amorphous phase of InGaZnO₄ (270 K/ps quench), O atom (bonded to 3 Ga and 1 Zn; 3.04 Å from the defect) at an O vacancy holding one H (charge -1; as H on metal; the missing O was bonded to 1 In and 3 Zn; nearest metals In at 1.6 Å, In at 1.8 Å, Zn at 2.0 Å, Zn at 3.6 Å and In at 3.9 Å) by LAK on r²SCAN geometries (remark: such values missed their lab check; a learned potential made the glass; metals trap two of the electrons, and in HSE06 such forms are almost never as stable as charge +1; includes a lasting rearrangement of the glass) -> C_Q (e²qQ/h) of ¹⁷O -3.25 MHz